When PbSiGe$_{2}$ (space group No. 156) is calculated with PET-OMat-S (machine-learned potential), the formation energy is 0.25 eV/atom.
We ran rSCAN on HfGeO$_{4}$ (space group No. 13) (remark: doubtful: it includes the strain energy of another functional's geometry) and found that its formation energy is -2.86 eV/atom.